Simulation summary

CsNiH in Cmcm; LDA (remark: doubtful: it includes the strain energy of another functional's geometry); formation energy per atom 0.01 eV atom⁻¹
Mg4CdZnO6 in P-3m1; PBEsol; shear sound speed (polycrystalline) 4.167 km/s; Debye characteristic temperature from elastic data 640.2 K